{"formula": "amorphous phase of InGaZnO4 (3 K/ps quench)", "case": "Zn atom (bonded to 4 O at 1.88 to 2.23 Å), pristine, quenched model 8", "xc": "r2SCAN with semicore states", "remark": "such values missed their lab check; a learned potential made the glass", "⁶⁷Zn C_Q [MHz]": 31.9}